Crystal, Case, Functional, "r(Ge–O) (newly formed bond, product) [Å]"
Ge(110) with a single fluorine atom chemisorbed on each first-layer germanium atom, "etch step (*Ge)(*GeF)2GeF + H2O(g) → (*Ge)(*GeF)2Ge(OH) + HF(g) (H2O replacing F), 1.36 nm² cell", r²SCAN+rVV10, 1.76